Simulation summary

[r2SCAN meta-GGA] Ti8Se3 [C2/m]: compression modulus = 124 GPa
[r2SCAN meta-GGA] PtNiGe [P4/nmm, no. 129]: formation energy from the elements = -0.37 eV/atom